DFT results

## tetragonal La₂ThPN₅ (I4/mcm)
r²SCAN results
effective mass of electrons in the (001) plane: 2.7 m0
me* along c: 0.64 m0

## orthorhombic Rb₂CuP (Cmcm)
r2SCAN+rVV10 results
V/N: 28 Å^3/atom

## cubic Ta₆CrAl (Pm-3)
r²SCAN results
average Bader volume per Ta atom: 18.2 Å3
average Bader volume per Cr atom: 14.5 Å3
average Bader volume per Al atom: 14.0 Å3

## tetragonal Y₂Pt₃ZnGe₄ (P-4m2)
r²SCAN results
elastic stiffness C11: 172 GPa
elastic stiffness C12: 88.0 GPa
elastic stiffness C13: 125 GPa
elastic stiffness C33: 181 GPa
elastic stiffness C44: 40.2 GPa
elastic stiffness C66: 38.5 GPa

## orthorhombic Pt₃In₂Bi (Cmcm)
r²SCAN results
unsigned quadrupole coupling constant (QCC) of Bi: 35.5 MHz
highest nuclear quadrupole resonance frequency of bismuth: 5.41 MHz

## YAuAl (P-62m)
r²SCAN results
L* (CIELAB colour): 77
CIELAB a*: 1
CIELAB b*: 5
CIE 1976 a,b chroma: 5

## KCuPaS4 (P21/m)
r²SCAN results
calculated band gap: 0.0 eV

## orthorhombic BaSrPt₁₀ (Pmmm)
r²SCAN results
L* (CIELAB colour): 84
CIELAB a*: -2
CIELAB b*: 1
CIE 1976 a,b chroma: 2

## K4Sr2SnP4 (Cc)
r2SCAN+rVV10 results
per-atom electron population of the occupied K(3p) states: 6.0
normalized first moment of the occupied K 3p projected density of states about the VBM: -14.19 eV
per-atom electron population of the occupied Sn(5s) states: 1.2
normalized first moment of the occupied Sn 5s projected density of states about the VBM: -7.76 eV
per-atom electron population of the occupied Sn(5p) states: 2.4
per-atom electron population of the occupied P(3p) states: 4.6

## monoclinic CuCdAlTe₃ (Cm)
r2SCAN+rVV10 results
electron effective mass: 0.14 m0

## monoclinic Sn₂SeS₃ (Cm)
r2SCAN+rVV10 results
elastic stiffness C11: 33.5 GPa
elastic stiffness C12: 15.8 GPa
elastic stiffness C13: 28.3 GPa
elastic stiffness C22: 128 GPa
elastic stiffness C23: 30.1 GPa
elastic stiffness C33: 88.7 GPa

## tetragonal VMnAs (P4/nmm)
r²SCAN results
L* (CIELAB colour): 75
CIELAB a*: 2
CIELAB b*: 3
CIE 1976 a,b chroma: 3